Crystal; Symmetry; Case; Method; Result
GaAl2BAs4; #8; uniaxially strained by +2.4% along [100]; LDA; "directionally averaged hole effective mass (harmonic mean) 0.184 m₀; E_strained − E_unstrained 4.589 meV atom⁻¹; σ_uniaxial (tensile > 0) 3.096 GPa"
GeSi3; #115; -; LAK; calculated E_gap 0.9 eV